DFT results

Calculations on ZnSiO3 [R32] with PBEsol (remark: without LO-TO splitting) yield a maximum zone-center phonon frequency (no LO-TO splitting) of 795 cm-1.
With PBEsol, we obtain for Mg3Se2Te [Imm2] (remark: without LO-TO splitting) a maximum zone-center phonon frequency (no LO-TO splitting) of 290 cm-1.
With PBEsol, we obtain for Na3Ba2CaP2As [Amm2] (at the lattice parameters of Na3Ba2CaP2Sb) (remark: without LO-TO splitting) a maximum zone-center phonon frequency (no LO-TO splitting) of 210 cm-1.
Calculations on YAlPAs [R3m] with PBEsol (remark: without LO-TO splitting) yield a maximum zone-center phonon frequency (no LO-TO splitting) of 418 cm-1.